First-principles data

MoP (P-6m2), free-standing 0.8 nm thick (0001) film, 5 atomic layers, both faces Mo-terminated, with 5.5 Cl atoms/nm² adsorbed in an ordered layer on the top face, 300 K, current along [11-20] | PBEsol + non-self-consistent spin-orbit coupling on rescaled r2SCAN geometries (remark: not checked against measurements; the adsorbed atoms are so close that they probably repel and overlap) | ballistic conductance per width: 7.22 G₀/nm | ballistic conductance per cross-sectional area: 0.709 ×10¹⁵ S/m² | ratio to the bulk's ballistic conductance per area: 1.13 | ratio to the bulk's conductivity (at the same constant relaxation time): 0.475
CoSi2 (cobalt disilicide) (Fm-3m, #225), free-standing 0.71 nm thick (100) film, 5 atomic layers, both faces Si-terminated, 300 K, current along [001] | RPBE on rescaled r2SCAN geometries (remark: not checked against measurements) | ballistic conductance per width: 6.88 G₀/nm | ballistic conductance per cross-sectional area: 0.743 ×10¹⁵ S/m² | ratio to the bulk's ballistic conductance per area: 0.944 | ratio to the bulk's conductivity (at the same constant relaxation time): 0.763
CoSi (cobalt monosilicide) (P213, #198), free-standing 0.66 nm thick (100) film, 12 atomic layers, both faces Co/Si-terminated and cut 0.87 Å above the next Co/Si layer, with 5.2 N atoms/nm² adsorbed in an ordered layer on the top face, 300 K, current along the less conductive in-plane <100> axis | RPBE on rescaled r2SCAN geometries (remark: not checked against measurements; functionals differ widely on its moments; very sensitive to the Fermi level) | ballistic conductance per width: 1.79 G₀/nm | ballistic conductance per cross-sectional area: 0.208 ×10¹⁵ S/m² | ratio to the bulk's ballistic conductance per area: 2.76 | ratio to the bulk's conductivity (at the same constant relaxation time): 1.86 | share of the ballistic conductance in the majority spin channel: 43 % | ratio to the clean film's ballistic conductance (along the same crystal direction): 0.809
CoAl (cobalt aluminide) (Pm-3m, #221), free-standing 0.8 nm thick (110) film, 4 atomic layers, 300 K, current along [001] | PBEsol (remark: not checked against measurements) | ballistic conductance per width: 9.51 G₀/nm | ballistic conductance per cross-sectional area: 0.923 ×10¹⁵ S/m² | ratio to the bulk's ballistic conductance per area: 1.90 | ratio to the bulk's conductivity (at the same constant relaxation time): 1.46
TiSi2 (Cmcm), free-standing 0.53 nm thick (001) film, 3 atomic layers, 300 K, current along [1-10] | RPBE on rescaled r2SCAN geometries (remark: not checked against measurements) | ballistic conductance per width (Fermi level shifted by -0.2 eV): 4.61 G₀/nm | ballistic conductance per width (Fermi level shifted by -0.1 eV): 4.47 G₀/nm | ballistic conductance per width (Fermi level shifted by +0.1 eV): 4.57 G₀/nm | ballistic conductance per width (Fermi level shifted by +0.2 eV): 4.75 G₀/nm
Rh (rhodium) (Fm-3m, #225), free-standing 1.14 nm thick (100) film, 6 atomic layers, with 6.9 H atoms/nm² adsorbed in an ordered layer on the top face, 300 K, current along [001] | r2SCAN (remark: not checked against measurements) | ballistic conductance per width (Fermi level shifted by -0.2 eV): 23.2 G₀/nm | ballistic conductance per width (Fermi level shifted by -0.1 eV): 22.0 G₀/nm | ballistic conductance per width (Fermi level shifted by +0.1 eV): 21.8 G₀/nm | ballistic conductance per width (Fermi level shifted by +0.2 eV): 22.5 G₀/nm
Ir (iridium) (Fm-3m, #225), free-standing 3.11 nm thick (111) film, 14 atomic layers, with 7.8 O atoms/nm² adsorbed in an ordered layer on the top face, 300 K, current along [10-1] | RPBE on rescaled r2SCAN geometries (remark: not checked against measurements) | ballistic conductance per width: 57.3 G₀/nm | ballistic conductance per cross-sectional area: 1.41 ×10¹⁵ S/m² | ratio to the bulk's ballistic conductance per area: 0.709 | ratio to the bulk's conductivity (at the same constant relaxation time): 0.521 | ratio to the clean film's ballistic conductance (along the same crystal direction): 0.821
Cu (copper) (Fm-3m, #225), free-standing 1.86 nm thick (111) film, 9 atomic layers, with 9 N atoms/nm² adsorbed in an ordered layer on the top face, 300 K, current along [1-21] | RPBE on rescaled r2SCAN geometries (remark: not checked against measurements) | ballistic conductance per width: 20.3 G₀/nm | ballistic conductance per cross-sectional area: 0.823 ×10¹⁵ S/m² | ratio to the bulk's ballistic conductance per area: 0.767 | ratio to the bulk's conductivity (at the same constant relaxation time): 0.532 | ratio to the clean film's ballistic conductance (along the same crystal direction): 0.784